Computed values

crystal	symmetry	functional	net spin moment [μB/atom]
Co5Cu7	Cmmm	HSE06	0.85